First-principles data

rev-vdW-DF2 gives CdInS₂Cl [#59] (no spin) a theoretical minimum direct band gap of 1.10 eV.
HSE06 predicts that TlAuI₂ [#140] has a theoretical minimum direct band gap of 1.88 eV.
PBEsol predicts that Na₂AgAuS₂ [#15] has a theoretical minimum direct band gap of 2.03 eV.
HSEsol predicts that LiTaN₂ [#166] has a theoretical minimum direct band gap of 2.96 eV, a theoretical band gap including spin-orbit coupling of 2.06 eV, a crystallographic density Dx of 8.81 g/cc and an energy relative to competing phases of 47 meV per atom.
r2SCAN+rVV10 predicts that NbOF₃ [#44] has a theoretical minimum direct band gap of 4.34 eV.
PBE gives Na₂FeNbO₆ [#146] a theoretical minimum direct band gap of 1.38 eV.
r2SCAN+rVV10 predicts that K₂NiO₂ [#139] has a theoretical minimum direct band gap of 1.97 eV.
PBE gives KOsNBr₄ [#129] a theoretical minimum direct band gap of 2.16 eV.
HSE06 predicts that Pb₄SeS₃ [#166] has a theoretical minimum direct band gap of 0.78 eV.
HSE06 predicts that CsCu₃O₂ [#164] has a theoretical minimum direct band gap of 3.00 eV.
HSE06 predicts that NaCl₃ [#205] has a theoretical minimum direct band gap of 4.09 eV.
r2SCAN+U predicts that Li2CoMnO4 [P2/m] has a theoretical minimum direct band gap of 1.14 eV.